Compound; Space group; Case; Functional; Remark; E_f [eV]
Ga3 In1 S1 Se3; P3m1, no. 156; Ga_In^×, 32-site supercell, all Δμ = 0 relative to the elemental phases; PET-OMat-S+D3(BJ) (machine-learned potential); -; -0.3
Bi3TeSe2; P3m1; neutral Bi vacancy (site 6 of 6), 36-atom cell, from the pure elements; rev-vdW-DF2; -; 2.3
aluminium nitride (AlN); -; Al_i^×, Al-rich limit, 36-atom supercell; MACE-MPA-0 (machine-learned potential); -; 7.1
CSi7; P-4m2; neutral Si-on-C antisite, 32-atom cell, C-rich; DFT-r2SCAN; -; -1.7
silver pertechnetate (AgTcO4); I4_1/a, no. 88; Ag_Tc^×, 24-site supercell, all Δμ = 0 relative to the elemental phases; DFT-r2SCAN; doubtful: it includes the strain energy of another functional's geometry; 11.3
Mo1 Se3 Te1 W1; P3m1, no. 156; Mo_W^× (next to 3 Se and 3 Te), 36-site supercell, all Δμ = 0 relative to the elemental phases; DFT-PBE; doubtful: it includes the strain energy of another functional's geometry; -0.5
Mo1 Si4 W1; Cmmm, no. 65; Vac_Si^× (next to 3 Mo, 5 Si and 2 W), 36-site supercell, all Δμ = 0 relative to the elemental phases; r²SCAN+rVV10; doubtful: it includes the strain energy of another functional's geometry; 3.0
In1 Mn1 Ni2; Fm-3m, no. 225; In_Ni^×, 32-site supercell, all Δμ = 0 relative to the elemental phases; PET-OMat-S (machine-learned potential); -; 1.6
Ce1 O6 Th2; Immm, no. 71; Vac_Ce^×, 36-site supercell, all Δμ = 0 relative to the elemental phases; DFT-PBEsol; -; 17.1
iron trigallide (FeGa3); P4_2/mnm, no. 136; Vac_Fe^×, Ga-rich limit, 32-atom supercell; RPBE; doubtful: it includes the strain energy of another functional's geometry; 1.0
In7AlAs6Sb2; Pm; neutral In vacancy (site 1 of 7), 32-atom cell, from the pure elements; DFT-r2SCAN; -; 3.5
zinc(II) oxide (ZnO); F-43m, no. 216; Zn_i^×, Zn-rich limit, 32-atom supercell; DFT-PBE; -; 3.4
HfO2; Pca21; neutral H interstitial, 24-atom cell, Hf-rich; DFT-PBEsol; -; 2.7
cobalt disilicide (CoSi2); I4/mmm, no. 139; Co_i^×, Si-rich chemical potentials, 24 atoms per supercell, biaxial ε_∥ = -1.2% in (001); PET-OMat-S (machine-learned potential); -; 0.3
Mo2AlC MAX phase; -; Vac_Al^×, 32-site supercell, all Δμ = 0 relative to the elemental phases; DFT-PBE; -; 2.3
Hf2 O8 Ti1 Zr1; I-4, no. 82; Vac_Ti^×, 48-site supercell, all Δμ = 0 relative to the elemental phases; DFT-r2SCAN; -; 15.6
hafnium zirconate (HfZrO4); P-4m2, no. 115; Vac_Zr^×, 24-site supercell, all Δμ = 0 relative to the elemental phases; MACE-MPA-0 (machine-learned potential); -; 15.6
indium(III) nitride (InN); -; Cu_i^×, N-rich limit, 36-atom supercell; WC; doubtful: it includes the strain energy of another functional's geometry; 3.1
ScAlN2; R-3m; neutral Al-on-Sc antisite, 28-atom cell, from the pure elements; DFT-PBE; -; 1.5
Hf1 Pt1 Si1; Pnma, no. 62; Pt_Si^×, 24-site supercell, all Δμ = 0 relative to the elemental phases; PW91; doubtful: it includes the strain energy of another functional's geometry; 1.3
Sb4 Se1 Te5; P-1, no. 2; H_i^×, 30-site supercell, all Δμ = 0 relative to the elemental phases; MACE-MPA-0+D3(BJ) (machine-learned potential); -; 0.7
Al4 Cu1 Pt1; R-3m, no. 166; Pt_Al^× (10-fold site), 24-site supercell, all Δμ = 0 relative to the elemental phases; SevenNet-l3i5 (machine-learned potential); doubtful: a label or description may not fit the structure that was computed; -0.3
Cl6 Tl2 W1; Fm-3m, no. 225; H_i^×, 36-site supercell, all Δμ = 0 relative to the elemental phases; PET-OMat-S (machine-learned potential); -; 2.4
As1 Ga6 P3 Sb2; P1, no. 1; As_Sb^×, 48-site supercell, all Δμ = 0 relative to the elemental phases; PBE+D3(BJ); doubtful: it includes the strain energy of another functional's geometry; -0.6
Sb6SSe4Te4; Cm; neutral Sb vacancy (site 1 of 4), 30-atom cell, from the pure elements; PET-MAD-S 1.6+D3(BJ) (machine-learned potential); -; 1.2
cubic double perovskite strontium aluminum tantalate; -; Vac_Sr^×, 40-site supercell, all Δμ = 0 relative to the elemental phases; LAK; doubtful: it includes the strain energy of another functional's geometry; 9.2
Ge1 Hf2; I4/mcm, no. 140; Ge_i^×, Hf-rich limit, 24-atom supercell; MACE-MPA-0 (machine-learned potential); -; 5.5
Nb1 O5 Ta1; Pmm2, no. 25; Ta_Nb^×, 28-site supercell, all Δμ = 0 relative to the elemental phases; SevenNet-0 (machine-learned potential); -; -1.1
C1 Ge3 Si4; P-43m, no. 215; Vac_C^×, 32-site supercell, all Δμ = 0 relative to the elemental phases; DFT-PBE; -; -0.1
Mo1 Ta1 Te4; P-6m2, no. 187; Vac_Te^× (next to 3 Mo), 24-site supercell, all Δμ = 0 relative to the elemental phases; SevenNet-l3i5 (machine-learned potential); doubtful: it includes the strain energy of another functional's geometry; 2.1
S1 Se1 W1; -; Vac_Se^× in a sheet, 36-site supercell, all Δμ = 0 relative to the elemental phases; MACE-MPA-0+D3(BJ) (machine-learned potential); -; 2.4
C15 ZrMo2; Fd-3m; neutral Zr vacancy, 24-atom cell, Zr-rich; LAK; doubtful: it includes the strain energy of another functional's geometry; 5.6